Ru(C₂H₅)(CO)₂* dissociation into Ru(C₂H₅)(CO)* and CO* on Ru(101̄5)
functional: harmonic transition-state theory on r2SCAN+rVV10//rev-vdW-DF2
remark: the same calculation in rev-vdW-DF2 missed its lab check on barriers
log10 of the forward rate constant in s⁻¹ at 200 °C: 12.0
log10 of the forward rate constant in s⁻¹ at 300 °C: 12.2
log10 of the forward rate constant in s⁻¹ at 400 °C: 12.3
log₁₀(k_−1/s⁻¹), reverse step, per site with θ = 1 for each reacting adsorbate, T = 300 °C: 10.2

elementary step CHCCH* + O* → CHCC* + OH* on Mo(111)
functional: harmonic transition-state theory on rev-vdW-DF2
remark: this method missed its lab check on barriers
log10 of the forward rate coefficient in s⁻¹ per surface site at 200 °C, for unit coverages of the reactants: 1.0
log10 of the forward rate coefficient in s⁻¹ per surface site at 300 °C, for unit coverages of the reactants: 3.2
log10 of the forward rate coefficient in s⁻¹ per surface site at 400 °C, for unit coverages of the reactants: 4.7
log₁₀(k_−1/s⁻¹), reverse step, per site with θ = 1 for each reacting adsorbate, T = 300 °C: 5.5